| formula | symmetry | system | functional | remark | result |
|---|---|---|---|---|---|
| Si-O bond cleavage in Si(OH)F₂-OH by HF in aqueous solution | - | microsolvated by 3 extra waters, 1 mol/L etchant, associative route | LC-ωPBE-D3(BJ)/SMD//B3LYP-D4 | this method missed its lab check; the change with temperature is unreliable | log10 of the Eyring rate per bond in s⁻¹ (80 °C, 1 mol/L of etchant) 6.3 |
| hydroxylated (0001) surface of wurtzite ZnO with 5.6 bridging OH groups per nm² | - | Cl atom (bonded to Mo, and to Zn of the surface; Cl-Mo 2.48 Å, Cl-surface Zn 2.42 Å) of intact adsorbed MoO2Cl2, surface coverage 0.92 nm⁻² | r2SCAN+rVV10 | the slab has an unscreened polarization field; partly dissociated, with a bond stretched by over 18%; a bond of the surface opens | height above the adsorbate-free surface's top heavy atom 1.0 Å |
| bare Si(001)-2×1 surface | - | reaction SbH3(g) → SbH2* + H* (dissociative adsorption) at neighbouring atoms of two dimers in one row (bare Si and bare Si), periodic surface cell, 2.36 nm² | rev-vdW-DF2//r2SCAN+rVV10 | not checked against measurements; a state with two lone dangling bonds may have a lower, spin-polarized form | reaction energy (from the separated reactants to the product) -2.11 eV |
| OH⁻-induced splitting of Si(OH)₃-OSiH₃ (SiO₂ model cluster) at its Si–O bond under aqueous conditions | - | no further explicit waters, etchant at 1 mol/L, associative path | r2SCAN-D4/SMD//B3LYP-D4 | this method missed its lab check; the change with temperature is unreliable; with so few waters the separated reactants lie too high, so the etchant seems too reactive | log10 of the Eyring rate per bond in s⁻¹ (80 °C, 1 mol/L of etchant) 4.4 |
| RuSb | Pnma | r2SCAN structure, axes b < a < c | DFT-r2SCAN | - | product ρλ of resistivity and mean free path (constant mean free path, along a) 15.5 ×10⁻¹⁶ Ω m²; product ρλ of resistivity and mean free path (constant mean free path, along b) 9.20 ×10⁻¹⁶ Ω m²; product ρλ of resistivity and mean free path (constant mean free path, along c) 14.1 ×10⁻¹⁶ Ω m²; product ρλ of resistivity and mean free path (constant mean free path, from the conductivity's mean over directions) 12.3 ×10⁻¹⁶ Ω m² |
| bare C54 TiSi₂(001) surface | - | reaction MoCl5 → MoCl4* + Cl* at a full inhibitor layer of pyridine (bound by pyridine → C5H4N* + H*; 3.8 per nm²), less one molecule per cell,, simulation cell cross-section 1.57 nm² | r2SCAN+rVV10 | the inhibitors move aside, over an unknown barrier; the slab has a lower form | reacting Mo-Cl distance at the transition state 3.08 Å; reacting Mo-Si distance at the transition state 2.62 Å; reacting Cl-Si distance at the transition state 3.14 Å |
| B-doped silica glass with B/Si = 4/15 (simulated as Si₃₀B₈O₇₂) | - | reaction Si-O + HF → Si-F + H-O of one molecule with one Si-O bond, reaction at the bond whose TS lies lowest of those examined | PBE0-D3(BJ) on r2SCAN+rVV10 geometries | barely checked against measurements; the glass is a bond-switching model; probably about 0.2 eV too low, to judge by coupled cluster on molecules | activation barrier (from the molecule's lowest state beside the bond) 1.15 eV |
| bare Mo(110) | - | C atom (bonded to 3 H and N; one of 6 alike) of intact adsorbed HfCp(NMe2)3, coverage 0.89 per nm² | r2SCAN on r2SCAN+rVV10 geometries | - | Bader charge of C (ground state) 0.29 e; Bader charge of C (with the core hole, counting its charge) -0.80 e; adsorbate's gain of Bader electrons with the core hole (which overstates the charge transfer) 0.61; range of the initial-state C 1s shifts over the like atoms (highest less lowest) 0.37 eV |
| 4H-SiC | P6₃mc, hexagonal | nearest-neighbor Cᵢ–Oᵢ pair, 4H polytype, charge -1, spin 1/2, about Cs symmetry, nucleus: Si with 4 C at 1.76 to 1.89 Å, 1.76 Å from the atom with the most spin | r2SCAN on HSE06 geometries | - | net spin on the atom (in its Voronoi cell) 0.008 electrons |
| CH₃NC(CH₃)NCH₂* on Al-terminated RuAl(100) | - | - | rev-vdW-DF2 | this method missed its lab check | adsorption energy (negative if bound) -3.42 eV; formation energy (against CH4(g), NH3(g) and H2(g)) 2.72 eV |
| gas-phase ion-pair formation e⁻ + Mg(tBu)Cl → MgCl⁻ + tBu⁺ + e⁻ | - | - | CCSD(T)//ωB97X-D3(BJ) | not checked against measurements | thermochemical threshold energy at 0 K 7.36 eV |
| initially bare Ge(100), with buckled dimers (p(2×2)), after adsorbing 3.1 Cl per nm² | - | removal of one surface atom as GeCl2(g), 1.28 nm² cell | HSE06//r2SCAN+rVV10 | not checked against measurements; an upper bound | removal energy (at the easiest site found, with any ligands taken from the surface) 3.24 eV |
| aqueous conversion of [Hf(H3SiO4)2(OH)2(H2O)2] (octahedral, singlet, ligand bound by 2 O, protonated at O ×6) to [Hf(H3SiO4)2(OH)2(H2O)3] (pentagonal bipyramidal, singlet, ligand bound by 2 O, protonated at O ×6) | - | balanced by liquid water; ligand, in any protonation state: silicate | LC-ωPBE-D3(BJ)/SMD//B3LYP-D4 with no outer waters | not checked against measurements | standard Gibbs energy change at 25 °C 30.8 kJ/mol |
| NH₂/NH-terminated β-Si₃N₄(0001) (6.0 NH₂/nm², 6.0 NH/nm²) | - | etch step (*N)2(*NH)Si(SH) + H2O(g) → (*N)2Si(OH)(SH)···*NH2 (H2O adding across the Si-N back bond (to *NH)), supercell cross-section 1.50 nm² | r2SCAN+rVV10 | this method missed its lab check on barriers | activation barrier (from the adsorbed state) 1.81 eV; transition-state energy (relative to the separated reactants) 1.36 eV; reverse barrier 0.67 eV |
| amorphous In-Ga oxide (In:Ga = 1:1) | - | Ga atom (bonded to 4 O; 3.75 Å from the defect) at interstitial H (charge +1; as a hydroxyl; nearest metals Ga at 2.4 Å, In at 2.6 Å, In at 2.6 Å, In at 2.9 Å and In at 3.2 Å) | DFT-r2SCAN | not checked against measurements; a learned potential made the glass; without the cell's charged background, about 0.2 eV higher per unit of positive charge; with the core hole its sign may differ | initial-state Ga 1s binding-energy shift (relative to its element's mean in the defect-free film) 0.05 eV; initial-state Ga 1s binding-energy shift (relative to the same atom without the defect) 0.02 eV |
| (101)-oriented alpha-cristobalite SiO₂ with 4.9 Q3 Si-OH surface sites per nm² | - | loss peak (mostly the rock of CH3 bonded to N) in the infrared difference spectrum (after less before, reacting groups only, field normal to the surface, 20 cm-1 line width) of the step O-Hf(C5H5)(NMe2)2* → O-HfH(C5H5)(NMe2)* + MeN=CH2 (earlier: HfCp(NMe2)3 binds at O-H and loses NMe2 as HNMe2), supercell cross-section 1.6 nm² | r2SCAN+rVV10 | such values missed their lab check in r2SCAN+rVV10; the product may have lower forms | harmonic wavenumber 1160 cm-1 |